Calculated properties

| Formula | Space group | System | Theory | Result |
|---|---|---|---|---|
| Ca3NbO5 | P21/c | - | DFT-r2SCAN | formation energy -3.10 eV/atom |
| chromium nitride | P-6m2 | double counting: fixed, bands: pbesol, kelvin: 600 | PBEsol+DMFT at 600 K with a fixed double counting, paramagnetic | E_g (DMFT, paramagnetic) 0.0 eV; DMFT mass renormalization 1.38; Sommerfeld coefficient γ per formula unit from DMFT 6.4 mJ/(mol K²); largest persistent on-site moment along one axis in the paramagnetic DMFT solution 0.34 μ_B; largest unscreened (instantaneous) local moment along one axis within DMFT 1.95 μ_B |
| BaZnSb2O5 | C2/c | - | DFT-r2SCAN | net magnetization 0.00 Bohr magnetons per atom |
| CaCu3SnTc3O12 | P21/m | - | r2SCAN+U | stabilisation energy of the lowest-energy order found (collinear or non-collinear) with respect to the candidate's own magnetic order 10.8 meV per magnetic atom; energy gain of noncollinear order at fixed geometry 11.2 meV per magnetic atom; relative spin angle θ for the closest neighbors that are not collinear 104 degrees; noncollinear (NCL) energy gain ΔE vs. the lowest collinear (CL) state 10.8 meV per magnetic atom; E(lowest coplanar or collinear) − E(noncoplanar) 0.0 meV per magnetic atom; energy gain of the most stable spin configuration, collinear or otherwise, over ferromagnetic alignment 170 meV per magnetic atom |
| CaBe5P4(001) surface | P2/m | - | DFT-r2SCAN | γ_surf 0.50 J/m2 |
| NbV3Cr4Al4 | P-3m1 | - | r2SCAN+DMFT at 600 K with a fixed double counting | magnetic-ion share of the DMFT DOS at the gap edge where that share is smaller (0 if gapless or if a wide band sets the gap) 0.00 % |
| Mg2Zn2SiN4 | P-1 | no spin | DFT-r2SCAN | formation energy -0.66 eV/atom |
| Ag3As2 | P3 | - | r2SCAN+rVV10 | formation energy 0.04 eV/atom |